Simulation summary

With r2SCAN+rVV10, we obtain for Ba4Gd2Cd3S10 (Cmc21) a Ba a-axis RMS displacement at 298 K of 0.091 Å, a √⟨u_b²⟩ of Ba at 298 K of 0.108 Å, a root mean square atomic displacement (Ba, ∥ c, 298 K) of 0.110 Å, a Gd a-axis RMS displacement at 298 K of 0.085 Å, a √⟨u_b²⟩ of Gd at 298 K of 0.100 Å and a root mean square atomic displacement (Gd, ∥ c, 298 K) of 0.095 Å.

Calculations on potassium difluorodioxoiodate (KIO2F2) (Pca21) with DFT-r2SCAN yield a strongest infrared line wavenumber of 792 cm-1, an intensity of the strongest IR band of 401 km/mol, a summed IR intensity ΣI_IR of 1839 km/mol and a highest polar longitudinal optical phonon frequency of 858 cm-1.